First-principles data

r2SCAN meta-GGA gives a Sn atom occupying a Ga lattice site (Sn(Ga)) in tetragonal Al3GaZn4Y2 in P-4m2 (substitution level 1/4) an a of 4.117 Å, a unit cell dimension c of 10.86 Å, an average distance from the impurity site to the 4 nearest atoms of 2.673 Å and a ΔV_atom/V_atom of 1.208 %. PET-OMat-S (machine-learned potential) predicts that a Cu atom occupying a Ni lattice site (Cu(Ni)) (site 1 of 3) in orthorhombic Ni5Cr3 in Cmmm (substitution level 1/20) has a ΔE_sub of 0.33 eV. r2SCAN meta-GGA predicts that triclinic Sn2Ge5C in P1 has a mean density of states in a window of roughly ±0.4 eV centred on E_F of 0.061 states/eV per atom. HSE06 hybrid DFT gives a (001)-oriented orthorhombic SnIn2O5 surface in Cmcm (10.5 Å thick film) a mean distance to the closest neighbouring atom of 2.046 Å, a film thickness measured between the outermost atomic centers of 8.513 Å and a minimum nearest-neighbour distance of 1.945 Å. HSE06 hybrid DFT predicts that triclinic In3N2P in P1 has a calculated HOMO-LUMO energy gap ΔE_HL of 0.028 eV. r2SCAN meta-GGA predicts that Si substituting for V in D022 VPt3 in I4/mmm (1 in 8) (remark: doubtful) has an a of 3.870 Å, a unit cell dimension c of 7.862 Å, an average distance from the impurity site to the 12 nearest atoms of 2.756 Å and a ΔV_atom/V_atom of -0.051 %. PBEsol+SOC gives a neutral vanadium monovacancy (v(V)) in tetragonal MoV2TiO10 in P4 (periodic cell with 28 atoms) (remark: doubtful: differences from other cells or methods may come from unequal k-meshes, smearings or other settings) a highest spin moment of any atom of 0.451 μB. MACE-MPA-0 (machine-learned potential) predicts that Pt2NiGe4 in R-3m has a bulk modulus of 118 GPa. HSE06 hybrid DFT gives a Sb atom occupying a Hf lattice site (Sb(Hf)) in rhombohedral HfLa2CaO6 in R3 (substitution level 1/4) a calculated largest energy gap near the Fermi level of 2.871 eV, a calculated HOMO-LUMO energy gap ΔE_HL of 1.205 eV, a net spin magnetisation per cell of 1 μB and a highest spin moment of any atom of 0.192 μB. r²SCAN+D3(BJ)-ATM gives a neutral Na vacancy (site 1 of 2) in Na3LaCl6 in R-3 (30-atom cell) a calculated largest energy gap near the Fermi level of 5.048 eV and a calculated HOMO-LUMO energy gap ΔE_HL of 0.000 eV. DFT (PBEsol) predicts that hexagonal AlMn3Nb2 in P63/mmc has a V/N of 13.3 Å3/atom. DFT-LDA gives a neutral Al monovacancy (V(Al)) (next to 12 Ag) in monoclinic Al3Ag8 in C2/m (33-atom cell, Al-rich growth conditions) (remark: doubtful: it includes the strain energy of another functional's geometry) an E_f of 1.43 eV. HISS+SOC predicts that Ti2Mo2C3 in P-1 has a mean density of states in a window of roughly ±0.4 eV centred on E_F of 0.344 states/eV per atom. mBEEF predicts that Lu substituting for Ag in AgAlTe2 in I-42d (1 in 10) (remark: doubtful) has a net spin magnetisation per cell of 1.75 μB and a highest spin moment of any atom of 0.426 μB. v2-sregTM gives rhombohedral NbZr3S8 in R-3m a mean density of states in a window of roughly ±0.4 eV centred on E_F of 0.344 states/eV per atom. r2SCAN meta-GGA predicts that Sb substituting for S (next to 3 Bi) in ScBiS3 in P21/m (1 in 24) has a ΔE_sub of 1.76 eV. HISS+SOC predicts that cubic RhKCs2Cl6 in Fm-3m has an average electron effective mass of 0.90 mₑ. SevenNet-l3i5 (machine-learned potential) gives a neutral O monovacancy (V(O)) (site 1 of 3) in orthorhombic Ta2O5 in Pbam (28-atom cell, O-rich growth conditions) an E_f of 6.05 eV. HSE06 hybrid DFT predicts that orthorhombic Ir4FeRu in Pmmm has a calculated band gap E_g of 0.00 eV. HSE06 hybrid DFT predicts that rhombohedral CuK2Rb3AsP in R3m has a bulk modulus of 19 GPa. r2SCAN meta-GGA gives a (001)-oriented layered perovskite VSr2O4 surface (18.9 Å thick film) a net spin moment of 0.14 Bohr magnetons per atom. r2SCAN meta-GGA gives a Ru atom occupying an Ir lattice site (Ru(Ir)) in tetragonal Co4Ir2TaTi in P4mm (substitution level 1/8) (remark: doubtful: the cells may be in different spin or electronic states, so their differences needn't come from the stated change) an average distance from the impurity site to the 12 nearest atoms of 2.648 Å. DFT (PBEsol) gives Cs2MgSnTe4 in I-42m a ΔE_f of -0.75 eV atom⁻¹. r2SCAN meta-GGA gives a neutral Te monovacancy (V(Te)) (3-fold site) in triclinic NiCa2Te4O10Cl2 in P-1 (38-atom cell, μ_i = μ_i(pure element)) (remark: doubtful: it includes the strain energy of another functional's geometry) an E_f of 6.64 eV.